We ran r2SCAN ΔSCF on an In atom (with a share of the trapped electrons; neighbours O at 2.14, 2.29, 2.37 and 2.49 Å; H at 2.03 Å; nearest metal Ga at 2.77 Å; 1.65 Å from the defect) at an O vacancy holding one H (charge -1; as H on metal; the missing O was bonded to 1 In and 2 Ga; nearest metals In at 1.7 Å, Ga at 1.9 Å, Ga at 2.4 Å, In at 3.2 Å and Ga at 3.4 Å) in amorphous InGaO_x (In/Ga = 2/1) (remark: not checked against measurements; a learned potential made the glass; it may ionize in a larger cell; metals trap two of the electrons, and in HSE06 such forms are almost never as stable as charge +1; without the cell's charged background, about 0.2 eV higher per unit of positive charge) and found that its XPS chemical shift ΔEb of the In 3d level relative to its mean in the defect-free film is -0.30 eV.
When an In atom (with a share of the trapped electrons; neighbours O at 2.13, 2.17, 2.19 and 2.33 Å; nearest metal In at 2.98 Å; 3.35 Å from the defect) at interstitial H (charge -1; as a hydroxyl; nearest metals In at 2.4 Å, In at 2.5 Å, Zn at 2.6 Å, In at 2.7 Å and In at 2.8 Å) in amorphous InZnO_x (In/Zn = 2/1) is calculated with HSE06 ΔSCF on r2SCAN geometries (remark: not checked against measurements; a learned potential made the glass; it may ionize in a larger cell; metals trap two of the electrons, and in HSE06 such forms are almost never as stable as charge +1; includes a lasting rearrangement of the glass; without the cell's charged background, about 0.2 eV higher per unit of positive charge), the XPS chemical shift ΔEb of the In 3d level relative to its mean in the defect-free film is -0.29 eV.